We ran DFT-PBEsol on Al4 Co2 Cu1 in C2/m, #12 and found that its wavenumber of the lowest-lying optical phonon at the Brillouin zone centre (negative if imaginary) is 126.7 1/cm. We ran DFT-PBEsol on B2 Fe3 Pu1 in P6/mmm, #191 (remark: doubtful) and found that its wavenumber of the lowest-lying optical phonon at the Brillouin zone centre (negative if imaginary) is 110.3 1/cm. When ZnSnCl6 in P312 is calculated with DFT-r2SCAN, the wavenumber of the lowest-lying optical phonon at the Brillouin zone centre (negative if imaginary) is 56.01 1/cm. When In5 La1 Re1 in P4/mmm, #123 is calculated with MACE-MPA-0 (machine-learned potential), the wavenumber of the lowest-lying optical phonon at the Brillouin zone centre (negative if imaginary) is 59.21 1/cm. When Li2TiBr6 in P-31m is calculated with rev-vdW-DF2, the wavenumber of the lowest-lying optical phonon at the Brillouin zone centre (negative if imaginary) is 59.95 1/cm. When B4 Sr1 V1 in P6/mmm, #191 is calculated with MACE-MPA-0 (machine-learned potential), the wavenumber of the lowest-lying optical phonon at the Brillouin zone centre (negative if imaginary) is 140.4 1/cm. We ran DFT-r2SCAN on tetragonal magnesium fluoride (ε_biax = +1% in the (110) plane) and found that its wavenumber of the lowest-lying optical phonon at the Brillouin zone centre (negative if imaginary) is 90.99 1/cm, its average electronic part of the relative permittivity is 1.949 and its isotropically averaged refractive index n(λ → ∞) is 1.396. Experimentally, unstrained MgF2 (P42/mnm) has a refractive index of 1.384 (middle of the visible). Experimentally, unstrained MgF2 (rutile, P42/mnm) has an electronic permittivity of 1.9. When Ba3 C1 in Cmme, #67 is calculated with DFT-HSE06, the wavenumber of the lowest-lying optical phonon at the Brillouin zone centre (negative if imaginary) is -29.59 1/cm. We ran PET-OMat-S (machine-learned potential) on In2BiSe in P4/mmm and found that its wavenumber of the lowest-lying optical phonon at the Brillouin zone centre (negative if imaginary) is -49.56 1/cm. We ran SevenNet-l3i5 (machine-learned potential) on Re1 Ta8 in I4/mmm, #139 and found that its wavenumber of the lowest-lying optical phonon at the Brillouin zone centre (negative if imaginary) is 67.65 1/cm. We ran MACE-MPA-0 (machine-learned potential) on Ga5NAs2Sb2 in R3m and found that its wavenumber of the lowest-lying optical phonon at the Brillouin zone centre (negative if imaginary) is 28.86 1/cm. When Li4 Zn3 in P6/mmm, #191 is calculated with WC, the wavenumber of the lowest-lying optical phonon at the Brillouin zone centre (negative if imaginary) is 78.01 1/cm.